crystal  system  theory  remark  result
wurtzite CoO(0001) with 5.7 bridging OH per nm² (a model of cobalt's native oxide)  reaction [C2H3O2]* + MoCl5 → Cl* + [C2H3O2]MoCl4* at a full inhibitor layer of acetic acid (bound by AcOH + OH* → C2H3O2* + H2O; 5.7 per nm²), 1.40 nm² cell  optB88-vdW//r²SCAN+rVV10  not checked against measurements; from a constrained structure, not a true saddle; its electronic state is in doubt; the adsorbed precursor is ionized, so this holds only at about one per cell; this method nearly closes the oxide's gap  energy barrier with respect to the adsorbed state 0.96 eV
(101)-oriented α-cristobalite SiO$_{2}$ with 4.9 single surface silanol groups per square nanometer  etch step (*O)3Si(CF3) + HF(g) → (*O)2SiF(CF3) + *OH (HF breaking the Si-O back bond), simulation cell of 1.63 nm²  HSE06-D3(BJ)//r²SCAN+rVV10 with a CCSD(T) cluster correction  r2SCAN+rVV10 missed its lab check on barriers  reaction barrier measured from the adsorbed initial state 1.65 eV; transition-state energy relative to the separated reactants 1.18 eV; reverse barrier 1.43 eV
Si(100)-(2×1) slab, one OH plus one H per dimer, every OH on the same row side  etch step (*Si)2(*SiH)Si(OH) + HF(g) + H2O(g) → (*Si)2(*SiH)SiF + H2O(g) + H2O(g) (HF replacing OH, with H2O as the proton's relay), surface area of 1.18 nm² per cell  RPBE//r²SCAN+rVV10  r2SCAN+rVV10 missed its lab check on barriers; a higher saddle may lie on the way  reaction barrier with respect to the adsorbed reactant 0.92 eV; transition-state energy relative to the separated reactants 0.21 eV; E$_{TS}$ − E$_{products}$(ads) 0.70 eV; overall energy barrier, desorption included (largest energy rise from any state to any later state) 0.92 eV
H-covered Si(001)-2×1 with rebonded SB steps  reaction H* + H* → H2(g) (recombinative desorption) at two neighbouring rebonded atoms at a step's foot (Ge-H and Ge-H), 4.73 nm² cell  rev-vdW-DF2//r²SCAN+rVV10  r2SCAN+rVV10 missed its lab check on barriers  forward reaction barrier, E$_{a}$,fwd 1.32 eV; overall activation energy, largest rise from any state to a later one, with desorption included 1.50 eV
β-Si$_{3}$N$_{4}$(0001) terminated with 6.0 NH$_{2}$/nm² and 6.0 NH/nm²  etch step (*N)2(*NH)Si(NH2) + HF(g) → (*N)2SiF(NH2)···*NH2 (HF adding across the Si-N back bond (to *NH), with a neighbouring group of the surface as the proton's relay), surface area of 1.50 nm² per cell  HSE06-D3(BJ)//r²SCAN+rVV10  r2SCAN+rVV10 missed its lab check on barriers  reaction barrier with respect to the adsorbed reactant 1.42 eV; transition-state energy relative to the separated reactants 0.70 eV; reverse barrier 0.29 eV
amorphous HfO2 with 6.7 OH per nm²  reaction O-[C3H9Si]* + Hf(NEtMe)4 → O-Hf(NEtMe)3* + [C3H9Si]NEtMe (Hf(NEtMe)4 = tetrakis(ethylmethylamido)hafnium) at a full inhibitor layer of (dimethylamino)trimethylsilane (bound by SiMe3(NMe2) + H* → SiC3H9* + C2H7N; 2.5 per nm²), less one molecule per cell,, 1.19 nm² cell  HSE06-D3(BJ)//r²SCAN+rVV10  not checked against measurements; crowded by its periodic images; one patch of a glass that a learned potential made; other bonds change too  energy barrier with respect to the adsorbed state 1.51 eV
clean (110) surface of Mo  reaction SiH3(NiPr2) → SiH3* + NiPr2* (dissociative adsorption), A = 1.12 nm² per surface cell  RPBE//r²SCAN+rVV10  r2SCAN+rVV10 missed its lab check on barriers; a lower path may exist  activation energy with respect to the adsorbed reactant 0.43 eV; transition-state energy relative to the separated reactants -0.46 eV; reverse barrier 0.44 eV
bare Ge(100) in the p(2×2) buckled-dimer reconstruction  reaction SiH4 → SiH3* + H*, A = 1.28 nm² per cell  optB88-vdW//r²SCAN+rVV10  r2SCAN+rVV10 missed its lab check on barriers; a lower path may exist  energy barrier with respect to the adsorbed state 0.74 eV; transition-state energy relative to the separated reactants 0.40 eV